[r2SCAN+U] CsCrPuO6 (space group Imma, orthorhombic): site-projected magnetic moment of Cr = 1.70 μB, site-projected magnetic moment of Pu = 1.45 μB
[r2SCAN+U] VSb3(PO4)6 (space group R3, rhombohedral): site-projected magnetic moment of V = 1.56 μB
[DFT-r2SCAN] Tl3Mn3VS8 (space group R-3m, rhombohedral): site-projected magnetic moment of Mn = 3.68 μB, site-projected magnetic moment of V = 1.69 μB
[DFT-r2SCAN] antiperovskite Co3SnC (space group Pm-3m, cubic): site-projected magnetic moment of Co = 0.97 μB, site-projected magnetic moment of C = 0.05 μB
[DFT-r2SCAN] Zr3Co2Rh (space group Cmmm, orthorhombic): site-projected magnetic moment of Co = 1.60 μB, site-projected magnetic moment of Rh = 0.19 μB
[DFT-r2SCAN] Fe3Pd4Cu (space group I4/mmm): site-projected magnetic moment of Pd = 0.35 μB, site-projected magnetic moment of Cu = 0.05 μB
[r2SCAN+U] PaPuO4 (space group I41/amd): site-projected magnetic moment of Pa = 0.11 μB, site-projected magnetic moment of Pu = 4.37 μB
[r2SCAN+U+rVV10] HgMnBr4 (space group R-3m, rhombohedral): site-projected magnetic moment of Mn = 4.59 μB
[r2SCAN+U] CsCaPuF6 (space group Imma): site-projected magnetic moment of Pu = 4.38 μB
[DFT-r2SCAN] HfMn6Co6 (space group Immm): site-projected magnetic moment of Hf = -0.56 μB
[DFT-r2SCAN] LiMgPtO4 (space group Imma): site-projected magnetic moment of Pt = 0.29 μB
[DFT-r2SCAN] LaSc5Zn6 (space group Immm, orthorhombic): site-projected magnetic moment of La = 0.12 μB
[DFT-r2SCAN] Co3CrN4 (space group I-42m, tetragonal): site-projected magnetic moment of Cr = -0.61 μB
[r2SCAN+rVV10] Ni(BrO4)2·6H2O (space group P-3, trigonal): site-projected magnetic moment of Ni = 1.70 μB
[DFT-r2SCAN] UNSe (space group P4/nmm, tetragonal): site-projected magnetic moment of U = 1.06 μB, site-projected magnetic moment of N = -0.15 μB, site-projected magnetic moment of Se = -0.18 μB
[r2SCAN+rVV10] LaCeSe2S (space group Cmcm): site-projected magnetic moment of Ce = 0.99 μB
[r2SCAN+U] AgNiRuF6 (space group P-31c, trigonal): site-projected magnetic moment of Ni = 1.75 μB, site-projected magnetic moment of Ru = 0.66 μB, site-projected magnetic moment of F = 0.04 μB
[r2SCAN+U] vanadium dioxide (space group Pnma, orthorhombic): site-projected magnetic moment of V = 0.76 μB
[DFT-r2SCAN] K2IrBr2F4 (space group C2/m, monoclinic): site-projected magnetic moment of Ir = 0.53 μB, site-projected magnetic moment of F = 0.06 μB
[r2SCAN+U] Rb2AgPuCl6 (space group I4/m, tetragonal): site-projected magnetic moment of Pu = 4.71 μB
[DFT-r2SCAN] Zr2Co3Ir (space group R-3m, rhombohedral): site-projected magnetic moment of Zr = -0.22 μB, site-projected magnetic moment of Co = 1.66 μB
[DFT-r2SCAN] LaY2Ag3 (space group P4/mmm, tetragonal): site-projected magnetic moment of La = 0.09 μB
[DFT-r2SCAN] ScNi2Pt (space group P4/mmm): site-projected magnetic moment of Sc = -0.09 μB, site-projected magnetic moment of Ni = 0.41 μB, site-projected magnetic moment of Pt = 0.09 μB
[r2SCAN+rVV10] NaAgNpBr6 (space group P-31c, trigonal): site-projected magnetic moment of Np = 2.98 μB